Compound & Symmetry & Case & Method & QTAIM charge of a single O atom 2.0 Å away from the defect centre [e] & QTAIM charge of a single Hf atom 2.4 Å away from the defect centre [e] & QTAIM charge of a single Hf atom 2.6 Å away from the defect centre [e] & O QTAIM charge (single atom, 2.6 Å from the defect centre, lower-valued of 2 site types there) [e] & Bader charge on a single O atom at 2.6 Å from the defect centre, the higher of 2 distinct values there [e] & O QTAIM charge (single atom, 2.7 Å from the defect centre, lower-valued of 2 site types there) [e] \\
\hline
monoclinic HfO2 & P21/c & Ba on Hf's site next to C on O's site, charge +2, on the O site with 3 Hf at 2.04 to 2.14 Å & r2SCAN & -1.31 & 2.58 & 2.56 & -1.38 & -1.32 & -1.34 \\